* BaYbI4 [P2/m]: HSE06 calculated band gap of the monolayer 2.95 eV
* Bi2Se3 [Pnma]: HSE06 calculated band gap of the monolayer 1.74 eV